DFT results

AlB2As3 (No. 156) (-0.8% (0001) biaxial strain) was studied in r²SCAN+rVV10, where its volume equals 17.0 Å³/atom.

Within DFT-PBE, Na2PtO6 (R-3) (at 3 GPa) (remark: doubtful) is found to have an electron effective mass m* of 1.17 m_0.

MgZnO2 (P3m1) (+1% biaxial strain in the (0001) plane) was studied in DFT-PBEsol, where its wavenumber of the lowest-lying optical phonon at the Brillouin zone centre (negative if imaginary) equals 133.0 cm⁻¹ and its average high-frequency dielectric constant equals 3.829.

Fe2PtNi (No. 166) was studied in vdW-DF-cx, where its DOS within ~0.2 eV of E_F equals 0.883 states/eV per atom, its Fermi-surface average of v_F equals 3.527 10⁵ m/s, its spin polarisation near the Fermi level equals -60.43 % and its highest spin moment of any atom equals 2.690 μ_B.

ZnSnO2 (P4mm) was studied in revPBE+D3(BJ) (remark: doubtful), where its direction-averaged hole mass m_h (harmonic mean) equals 1.138 m_0.

Ni3SeO6 (R3) was studied in DFT-r2SCAN (remark: not the ground state; without LO-TO splitting), where its highest phonon wavenumber at q = 0 (without LO–TO splitting) equals 623 cm⁻¹.

W4GaS8 (No. 216) (-0.75% (001) biaxial strain) was studied in DFT-PBE, where its volume equals 18.0 Å³/atom.

A freestanding sheet of NbWS4 (in-plane uniaxial ε = +1%, ⊥ shortest lattice translation) was studied in DFT-PBEsol, where its DOS within ~0.2 eV of E_F equals 0.449 states/eV per atom, its strain-induced change in total energy equals 0.936 meV per atom and its 2D uniaxial stress σ (positive in tension) equals 1.147 N/m.

Ge2As2S2Te3 (No. 8) was studied in DFT-r2SCAN, where its heat of formation equals -0.01 eV atom⁻¹.

Within rSCAN, YSc6N7 (No. 166) (-1.5% equibiaxial strain in (0001), other strain components zero) is found to have a theoretical minimum direct energy gap of 1.041 eV.

Within EAM (force field), CuZr (Pm-3m) (+1.5% biaxial strain in the (111) plane) is found to have a strain-induced change in total energy of 5.507 meV per atom and an average in-plane stress (σ_xx + σ_yy)/2 (tensile > 0) of 3.399 GPa.

Within PBE+U, GdCr2Cu4Ge6 (Cmm2) is found to have a highest spin moment of any atom of 6.920 μ_B.